DFT results

TiPbC2 (P3m1), on the lattice of GePbC2 by r2SCAN+rVV10 -> DOS within ~0.4 eV of EF 0.230 states/eV per atom
CaCl6GeIn2 (R3, #146) by r2SCAN0 -> calculated minimum direct energy gap 5.302 eV
AuCu5Sn2 (Pmm2) by mBEEF -> DOS within ~0.2 eV of EF 0.255 states/eV per atom
AuGe2Pd8 (C2/m, #12) by MACE-MPA-0 (machine-learned potential) -> G_VRH 40.24 GPa, Hill-averaged Young's modulus 110.1 GPa, Poisson's ratio (Hill) 0.368, longitudinal wave velocity of the polycrystalline aggregate 4.101 km/s, aggregate shear-wave velocity VS 1.873 km/s, Debye temperature from elastic constants 250.9 K